Q: What does rev-vdW-DF2 give for adsorbed HBr on Mo(110) with preadsorbed Br at 3.6 atoms/nm² (1.12 nm² cell)?
A: The net charge of the adsorbed species by Bader analysis is -0.08 e, the Δφ on adsorption is -0.27 eV and the upper end of the adsorbate's harmonic vibrational spectrum is 1831 cm^-1.

Task: estimate the rev-vdW-DF2 result for adsorbed Ru(CO)$_3$ on Ru(10$\bar{1}$1) (remark: a ligand is bound by another atom than usual).
Answer: net charge of the adsorbed species by Bader analysis -1.18 e, work function change upon adsorption at one adsorbate per 0.93 nm² 0.38 eV and upper end of the adsorbate's harmonic vibrational spectrum 1974 cm^-1

Task: estimate the r²SCAN+rVV10 result for N$_2$O on the Si(100)-(2×1):Cl surface, one Cl on every dimer atom (coverage 0.85 per nm², intact) (remark: at best metastable, as a reacted form is lower in r2SCAN+rVV10).
Answer: net charge of the adsorbed species by Bader partitioning -0.01 e and vacuum level shift ΔE$_{vac}$ due to adsorption 0.00 eV

Q: What does rev-vdW-DF2 give for atomic H on CH$_3$-precovered Rh(111) (7.9 CH$_3$/nm²) (1.01 nm² cell) (remark: the search may have missed a lower arrangement of the layer)?
A: The net charge of the adsorbed species by Bader analysis is -0.14 e, the Δφ on adsorption is 0.03 eV and the upper end of the adsorbate's harmonic vibrational spectrum is 1195 cm^-1.

Task: estimate the r²SCAN+rVV10 result for H$_2$ adsorbed on a bare amorphous InGaZnO$_4$ slab (coverage 0.86 per nm², intact) (remark: one small patch, and a learned potential made the glass).
Answer: net charge of the adsorbed species by Bader partitioning 0.03 e and vacuum level shift ΔE$_{vac}$ due to adsorption -0.18 eV

Task: estimate the r²SCAN+rVV10 result for HCHO on amorphous SiO$_2$ with 4.1 OH/nm² (coverage 0.69 per nm², intact) (remark: one small patch, and a learned potential made the glass; the surface is metastable, as it has a lower form; at best metastable, as a reacted form is lower in r2SCAN+rVV10).
Answer: net charge of the adsorbed species by Bader partitioning 0.04 e and vacuum level shift ΔE$_{vac}$ due to adsorption 0.27 eV

Task: estimate the r²SCAN+rVV10 result for AlMe3 adsorbed on fluorinated α-Al2O3(0001), with 15.3 bridging F per nm² (coverage 0.73 per nm², intact).
Answer: net charge of the adsorbed species by Bader partitioning 0.03 e and vacuum level shift ΔE$_{vac}$ due to adsorption 0.13 eV

Q: What does rev-vdW-DF2 give for SiOC(CH3)(CHC(CH3)(O)) adsorbed on Si-terminated PtSi(011) (axes b < a < c)?
A: The net charge of the adsorbed species by Bader analysis is -0.77 e, the work function change upon adsorption at one adsorbate per 1.58 nm² is -0.39 eV and the upper end of the adsorbate's harmonic vibrational spectrum is 3063 cm^-1.

Task: estimate the r²SCAN+rVV10 result for (2,4-dimethylpentadienyl)(ethylcyclopentadienyl)ruthenium adsorbed on β-Si3N4(0001) with 6.0 F and 6.0 NH per nm² (coverage 0.67 per nm², intact).
Answer: net charge of the adsorbed species by Bader partitioning 0.04 e and vacuum level shift ΔE$_{vac}$ due to adsorption -0.27 eV

Task: estimate the r²SCAN+rVV10 result for MoCl$_5$ on amorphous Si$_2$N$_2$O with NH$_2$, OH and NH surface densities of 1.7, 3.4 and 3.4 nm⁻² (coverage 0.85 per nm², intact) (remark: one small patch, and a learned potential made the glass; the surface is metastable, as it has a lower form; a bond of the surface opens).
Answer: net charge of the adsorbed species by Bader partitioning -0.55 e, vacuum level shift ΔE$_{vac}$ due to adsorption 1.02 eV and size of the Hirshfeld-partitioned spin moment on the adsorbed species 1.05 μ_B

Q: What does rev-vdW-DF2 give for CH$_2$C(C)CH$_2$ adsorbed on the Al-terminated θ-CuAl$_2$(001) surface (remark: the surface itself rearranges)?
A: The net charge of the adsorbed species by Bader analysis is -2.85 e, the work function change upon adsorption at one adsorbate per 1.46 nm² is 0.02 eV and the upper end of the adsorbate's harmonic vibrational spectrum is 3090 cm^-1.

Task: estimate the r²SCAN+rVV10 result for tBuNH2 adsorbed on hydroxylated monoclinic HfO2(-111), with 2.3 terminal OH and 2.3 bridging OH per nm² (coverage 0.76 per nm², intact).
Answer: net charge of the adsorbed species by Bader partitioning 0.07 e and vacuum level shift ΔE$_{vac}$ due to adsorption -0.54 eV

Q: What does rev-vdW-DF2 give for adsorbed Cu(C$_2$H$_4$) on Cu(111)?
A: The net charge of the adsorbed species by Bader analysis is 0.24 e, the work function change upon adsorption at one adsorbate per 0.9 nm² is -0.97 eV and the upper end of the adsorbate's harmonic vibrational spectrum is 3133 cm^-1.

Task: estimate the r²SCAN+rVV10 result for HfCl$_4$ adsorbed at the bare (100) facet of TiN (coverage 0.86 per nm², intact).
Answer: net charge of the adsorbed species by Bader partitioning -0.60 e and ΔΦ 0.90 eV

Task: estimate the rev-vdW-DF2 result for Si atom adsorbed on the W(110) surface.
Answer: net charge of the adsorbed species by Bader analysis -0.27 e, work function change upon adsorption at one adsorbate per 1.14 nm² 0.01 eV and upper end of the adsorbate's harmonic vibrational spectrum 329 cm^-1

Q: What does r²SCAN+rVV10 give for SiH$_3$(NiPr$_2$) on a free-standing graphene monolayer (coverage 0.77 per nm², intact)?
A: The net charge of the adsorbed species by Bader partitioning is -0.01 e and the ΔΦ is 0.37 eV.

Task: estimate the r²SCAN+rVV10 result for EtSH adsorbed on Ir(111), with a quarter layer of O in fcc hollows (2×2) (coverage 0.98 per nm², intact).
Answer: net charge of the adsorbed species by Bader partitioning 0.30 e and ΔΦ -1.14 eV

Q: What does r²SCAN+rVV10 give for SiH$_4$ on pristine WC(0001) with an outermost W layer (coverage 1.14 per nm², intact) (remark: at best metastable, as a reacted form is lower in r2SCAN+rVV10)?
A: The net charge of the adsorbed species by Bader partitioning is -0.76 e and the ΔΦ is -0.43 eV.

Task: estimate the r²SCAN+rVV10 result for N$_2$O/Si$_{0.5}$Ge$_{0.5}$(100)-p(2×2), bare surface, buckled dimers (coverage 0.82 per nm², intact) (remark: one random arrangement of the alloy; at best metastable, as a reacted form is lower in r2SCAN+rVV10).
Answer: net charge of the adsorbed species by Bader partitioning -0.20 e and vacuum level shift ΔE$_{vac}$ due to adsorption -0.41 eV

Task: estimate the rev-vdW-DF2 result for CH$_2$ adsorbed on the Si-terminated TiSi(210) surface (b < c < a).
Answer: net charge of the adsorbed species by Bader analysis -1.16 e, work function change upon adsorption at one adsorbate per 0.97 nm² -0.21 eV and upper end of the adsorbate's harmonic vibrational spectrum 2895 cm^-1

Q: What does rev-vdW-DF2 give for CoCp adsorbed on Al/Co-terminated CoAl(110)?
A: The net charge of the adsorbed species by Bader analysis is -0.41 e, the work function change upon adsorption at one adsorbate per 0.91 nm² is -0.59 eV and the upper end of the adsorbate's harmonic vibrational spectrum is 3152 cm^-1.

Q: What does rev-vdW-DF2 give for CHCN adsorbed on Si-terminated NiSi2(111)?
A: The net charge of the adsorbed species by Bader analysis is -1.40 e, the work function change upon adsorption at one adsorbate per 1.15 nm² is 0.02 eV and the upper end of the adsorbate's harmonic vibrational spectrum is 3111 cm^-1.

Task: estimate the r²SCAN+rVV10 result for CH$_4$ adsorbed on θ-TaN(0001) terminated by a complete layer of NH at the sites of the next N (coverage 1.12 per nm², intact) (remark: an idealized termination).
Answer: net charge of the adsorbed species by Bader partitioning 0.00 e and ΔΦ -0.02 eV

Q: What does rev-vdW-DF2 give for N atom adsorbed on the Co(0001) surface?
A: The net charge of the adsorbed species by Bader analysis is -0.86 e, the work function change upon adsorption at one adsorbate per 0.85 nm² is 0.08 eV and the upper end of the adsorbate's harmonic vibrational spectrum is 540 cm^-1.

Q: What does r²SCAN+rVV10 give for Ti(OMe)4 adsorbed on bare C54-TiSi2(001) (coverage 0.64 per nm², intact) (remark: the thin slab distorts; the surface is metastable, as it has a lower form; a bond of the surface opens)?
A: The net charge of the adsorbed species by Bader partitioning is -0.66 e and the ΔΦ is -0.31 eV.

Task: estimate the rev-vdW-DF2 result for Al(C$_2$H$_5$)$_3$ on Al/Sc-terminated Al$_3$Sc(111) with 10.3 preadsorbed Sc atoms per nm² (1.16 nm² cell) (remark: the surface itself rearranges).
Answer: net charge of the adsorbed species by Bader analysis -1.90 e, Δφ on adsorption -0.85 eV and upper end of the adsorbate's harmonic vibrational spectrum 3006 cm^-1

Task: estimate the rev-vdW-DF2 result for CH$_3$C(CH$_3$)NCCH$_3$ on Si-terminated CoSi$_2$(111).
Answer: net charge of the adsorbed species by Bader analysis -0.97 e, work function change upon adsorption at one adsorbate per 1.12 nm² -1.30 eV and upper end of the adsorbate's harmonic vibrational spectrum 3029 cm^-1

Q: What does rev-vdW-DF2 give for Mo(HI)(NH)I$_2$ adsorbed on the Mo/N-terminated (001) surface of β-Mo$_2$N (remark: a bond is so stretched that an adsorbate may be little more than its pieces; the program warned about an electronic state; some starts fell apart, so it may be short-lived)?
A: The net charge of the adsorbed species by Bader analysis is -1.07 e, the work function change upon adsorption at one adsorbate per 1.08 nm² is -0.38 eV and the upper end of the adsorbate's harmonic vibrational spectrum is 3376 cm^-1.

Q: What does rev-vdW-DF2 give for adsorbed CH$_2$C(CH)OH on Pt(111)?
A: The net charge of the adsorbed species by Bader analysis is 0.02 e, the work function change upon adsorption at one adsorbate per 1.29 nm² is -0.47 eV and the upper end of the adsorbate's harmonic vibrational spectrum is 3547 cm^-1.